Calculated properties

C2H6Se6 (P21/c)
functional: rVV10
mean electron effective mass: 1.32 electron masses

triclinic C<sub>26</sub>H<sub>10</sub>F<sub>2</sub>N<sub>4</sub>S<sub>2</sub> (P-1), pressure: 2 GPa
functional: rVV10
mean electron effective mass: 0.94 electron masses

orthorhombic BiBa<sub>2</sub>KO<sub>5</sub> (Immm), -1.5% equibiaxial strain in (010), other strain components zero
functional: r2SCAN
mean electron effective mass: 0.78 electron masses

rhombohedral SiGeSb<sub>2</sub>Se<sub>6</sub> (R-3), ordering with R-3 symmetry, 100% of pairs unlike
functional: r2SCAN+D3(BJ)
mean electron effective mass: 0.15 electron masses

orthorhombic TiSi<sub>2</sub>O<sub>6</sub> (C222)
functional: PBEsol
remark: doubtful
mean electron effective mass: 3.16 electron masses

triclinic SnC<sub>2</sub>N<sub>2</sub>O<sub>2</sub> (P-1)
functional: rev-vdW-DF2
mean electron effective mass: 1.98 electron masses

monoclinic C<sub>14</sub>H<sub>8</sub>S<sub>2</sub> (P2<sub>1</sub>/c)
functional: rVV10
mean electron effective mass: 2.11 electron masses

triclinic ZrAg<sub>2</sub>BaTeS<sub>2</sub>Se (P1)
functional: r2SCAN
remark: doubtful
mean electron effective mass: 1.09 electron masses

monoclinic C<sub>6</sub>H<sub>14</sub>N<sub>2</sub> (P2<sub>1</sub>/c), +2.25% equibiaxial strain in (001), other strain components zero
functional: rVV10
mean electron effective mass: 1.33 electron masses

ordered Sb<sub>2</sub>S<sub>1.5</sub>Se<sub>1.5</sub>, ultrathin sheet, both in-plane lattice constants changed by +2%
functional: r2SCAN
mean electron effective mass: 0.21 electron masses

TaNbI6Br2 (C2), +1.5% uniaxial strain along [010]
functional: rVV10
mean electron effective mass: 1.24 electron masses

monoclinic ZnInI<sub>3</sub> (C2/m)
functional: r2SCAN+rVV10
remark: doubtful
mean electron effective mass: 0.49 electron masses

YSc2GaN4 (Cm)
functional: PBEsol
mean electron effective mass: 0.30 electron masses

trigonal SnZrS<sub>2</sub>Se<sub>2</sub> (P3m1)
functional: r2SCAN+D3(BJ)
mean electron effective mass: 0.45 electron masses

cubic PbSrK<sub>2</sub>I<sub>6</sub> (Fm-3m), in the K<sub>2</sub>CaPbI<sub>6</sub> lattice
functional: MS-B86bl
mean electron effective mass: 0.35 electron masses

tetragonal VNa<sub>2</sub>KO<sub>4</sub> (I-42m)
functional: PBEsol
remark: doubtful: the result may have an error that comes from the set-up or the analysis
mean electron effective mass: 2.21 electron masses

trigonal Mg<sub>3</sub>Cd<sub>3</sub>SSe<sub>5</sub> (P3m1)
functional: mTASK
mean electron effective mass: 0.25 electron masses

monoclinic Al<sub>2</sub>Ag<sub>2</sub>SeS<sub>3</sub> (C2/m)
functional: PBEsol
mean electron effective mass: 0.49 electron masses

Mg2Hg3Te5 (I-4m2), +0.8% biaxial strain in the (001) plane
functional: r2SCAN
mean electron effective mass: 0.07 electron masses

monoclinic HfSrBaS<sub>4</sub> (P2<sub>1</sub>/m)
functional: r2SCAN
mean electron effective mass: 0.64 electron masses

rhombohedral Al<sub>3</sub>YB<sub>4</sub>O<sub>12</sub> (R32), pressure: 16 GPa
functional: r2SCAN
mean electron effective mass: 2.12 electron masses

trigonal Ti<sub>2</sub>ZrSr<sub>3</sub>O<sub>9</sub> (P-3m1), in the Ba<sub>3</sub>ZrTi<sub>2</sub>O<sub>9</sub> lattice
functional: AM05
mean electron effective mass: 0.59 electron masses

tetragonal ULi<sub>2</sub>F<sub>8</sub> (I4/mmm)
functional: MGGAC
remark: doubtful
mean electron effective mass: 7.32 electron masses

orthorhombic ordered Mg<sub>0.2</sub>Zn<sub>0.8</sub>O (Immm), (001) biaxial strain, ε = -1%
functional: r2SCAN
mean electron effective mass: 0.25 electron masses

rhombohedral CB<sub>4</sub>Cl<sub>6</sub>O (R3m), pressure: 0.5 GPa
functional: MS-B86bl
mean electron effective mass: 2.54 electron masses

ilmenite-type zinc metasilicate, [0001] axis strained uniaxially by +1.2%
functional: SOGGA
mean electron effective mass: 0.33 electron masses

rhombohedral C<sub>3</sub>H<sub>12</sub>AlN (R3m), in the C<sub>3</sub>H<sub>12</sub>GaN lattice
functional: r2SCAN+D3(BJ)
mean electron effective mass: 1.63 electron masses

monoclinic PbSrSCl<sub>2</sub> (P2/m), in the SrCaSCl<sub>2</sub> lattice
functional: rev-vdW-DF2
mean electron effective mass: 0.51 electron masses

trigonal Co<sub>2</sub>RuW<sub>2</sub>Si<sub>4</sub> (P3m1)
functional: r2SCAN
remark: doubtful: the gap is so narrow that the bands may be inverted
mean electron effective mass: 0.97 electron masses

trigonal Zn<sub>2</sub>SnSeTe<sub>2</sub> (P3m1)
functional: TASK
mean electron effective mass: 0.55 electron masses

YbFCl (P4/nmm), at 12 GPa
functional: WC
remark: doubtful: the gap is so narrow that the bands may be inverted
mean electron effective mass: 1.11 electron masses

monoclinic KSbF<sub>4</sub> (C2)
functional: mTASK
remark: doubtful
mean electron effective mass: 1.67 electron masses